Fe2P-type Pd₂Ge / LDA / density of states within about 0.2 eV of the Fermi energy 0.251 states/eV per atom
La₂NiCu intermetallic (Amm2) / r2SCAN+rVV10 / density of states within about 0.2 eV of the Fermi energy 0.929 states/eV per atom / mean carrier speed at the Fermi energy 3.341 10⁵ m/s
LiC₂HO₂ (P1̄), +1.5% uniaxial strain along [100] / r²SCAN / energy difference ΔE with respect to the unstrained lattice 0.240 meV per atom / longitudinal stress in uniaxial tension (+) or compression (−) 0.568 GPa
MnTiF6 (Fm-3m), -1% uniaxial strain along [111] / MS-B86bl / volume 16 Å3/atom
scandium tantalum oxide ScTaO₄ (I4̄m2) / MACE-MPA-0 (machine-learned potential) / B_0 165 GPa
Ni₂AuGa intermetallic (Cmmm) / PBEsol / B_0 187 GPa
Mo₂Ru₄AgAl intermetallic (R3̄m), on the lattice of Mo2Ru4CuAl / r²SCAN / computed electronic band gap 0.0 eV
HfRuI6 (P-31m) / rVV10 / lowest ω_opt(Γ) (< 0 if imaginary) -48.84 cm^-1